Simulation summary

Calculations on KNaPd2H6 [Fm-3m] with DFT (r2SCAN) yield an energy above competing phases of 42 meV/atom and a states at Fermi level of 0.13 per eV per atom. Calculations on BaMnSbF [P4/nmm] with hybrid DFT (HSE06) yield a computed band gap of 1.54 eV. Calculations on CaFe<sub>2</sub>O<sub>6</sub> [P-31m] with r2SCAN+U yield a formation energy of -1.62 eV/atom. Calculations on Ir<sub>2</sub>CoGe [I4/mmm] with DFT (r2SCAN) yield a formation energy of -0.05 eV/atom.